Simulation summary

Formula, Symmetry, System, Method, Remark, Result, experiment
Ga1 Se2 Y1(112̄0) slab, R3̄m, 6.0 Å film, BEEF-vdW, -, computed Eg 0.52 eV, -
TaIrSi, Pnma, "(001) surface, 7.3 Å film", HSE06, -, "near-Fermi-level density of states (DOS, window half-width ≈ 0.2 eV) 0.421 states/eV per atom", -
Ba3 O6 Se1, R3̄, "neutral Ba vacancy defect (Vac_Ba) (9-fold site), 30-atom cell", AM05, -, total magnetic moment per cell 2 μ_B; largest local spin magnetic moment μ_spin 0.243 μ_B, -
MnFe6Al5, Cmmm, "(010) surface, 18.0 Å film", BLYP, -, "near-Fermi-level density of states (DOS, window half-width ≈ 0.2 eV) 1.080 states/eV per atom; spin polarization near the Fermi level -26.89 %; largest local spin magnetic moment μ_spin 1.890 μ_B", -
In1 S2 Se2 Ta2(100) slab, Imm2, 6.8 Å film, PET-OMAD-S (machine-learned potential), -, surface energy per unit area 0.99 J/m2, -
Sc5RhAu4, P4/mmm, -, PET-OMat-S (machine-learned potential), -, formation enthalpy -0.85 eV atom⁻¹, -
La2SiO5, P21/c, -, HSE06, -, computed maximum gap around the Fermi energy 6.214 eV; computed HOMO-LUMO gap 6.214 eV, "optical gap 4.94 eV (undoped, indirect Tauc plot, diffuse reflectance)"
Au2 Ba1 Mg5, Immm, "In on the Mg site (In_Mg) (2-fold site), 1 in 20", LDA, doubtful: it includes the strain energy of another functional's geometry, substitution energy E_sub -0.21 eV, -